rev-vdW-DF2 predicts that the band of the twist of CH2 bonded to C and Ga (mixed with the rock of CH3 bonded to C; the lower in wavenumber of 2 such; one mode per cell) at the reacting site after the step O-H* + GaEt3 → O-GaEt2* + C2H6 on hydroxylated m-HfO2(-111) with 2.3 terminal and 2.3 bridging OH groups per nm² (1.3 nm² cell) (remark: not checked against measurements; the product may have lower forms) has a surface-normal component of the infrared intensity per cell of 0.4 km/mol.
r²SCAN+rVV10 predicts that the etch step SF4(g) → F (on 1 Si) + SF3 (on 1 Si) (SF4 breaking its S-F bond) on bare Si(111), with adatoms and rest atoms (2×2) (1.54 nm² cell) (remark: not checked against measurements) has a pre-reaction adsorption energy, negative for a bound state of -0.65 eV and a product energy with respect to the separated reactants of -3.87 eV.